Calculated properties

Calculations on a neutral Mn-on-Ni antisite in Mn5FeNi4 in P4/m (30-atom cell, from the pure elements) with MACE-MPA-0 (machine-learned potential) yield an E_f of 0.42 eV.